- Ca2Ir2GaGe in P4mm: DFT-r2SCAN electronic density of states near the Fermi level (within about 0.4 eV) 0.403 states/eV per atom, Hill-averaged shear modulus G_H 48.69 GPa, Hill-averaged Young's modulus 120.2 GPa, C11 177.8 GPa, C12 49.46 GPa, C13 41.06 GPa
- Y2Ge3 in #71: DFT-PBEsol minimum optical phonon frequency ω_min at the Γ point (imaginary modes negative) 88.37 1/cm